Crystal, Method, Remark, Jump rate per path along the easiest diffusion direction at 25 °C [s⁻¹], Jump rate per path along the easiest diffusion direction at 100 °C [s⁻¹], Jump rate per path along the easiest diffusion direction at 250 °C [s⁻¹]
"lone Mo adatom on the Al-alloyed Cu(111) surface, with Al in 25% of top-layer sites", transition-state theory on r2SCAN+rVV10, not checked against measurements; the added element's arrangement is assumed, 1.5e+09, 5.7e+09, 2.7e+10